{"formula": "aluminium", "sg": "Fm3̄m, No. 225", "case": "pair of substitutional copper (replacing aluminum) and interstitial hydrogen atoms, 108-site supercell", "xc": "r2SCAN", "Cu–H interatomic distance (most energetically favourable geometry identified) [angstrom]": 1.80}
{"formula": "gaseous CuHF", "case": "name: fluorohydridocopper", "xc": "ωB97X-D3(BJ)", "copper–hydrogen distance [angstrom]": 1.481, "copper–fluorine distance [angstrom]": 1.763, "F-Cu-H bond angle [deg]": 180}
{"formula": "vapor-phase conversion of CuCl and BH₃ into CuH and BH₂Cl by exchange of ligands", "xc": "ωB97X-D3(BJ)", "r_Cu–H (new bond in product 1) [angstrom]": 1.49, "Mayer's bond order for the new copper-hydrogen bond in the first-listed product": 1.02, "q_Cu (Hirshfeld, product 1) [e]": 0.20}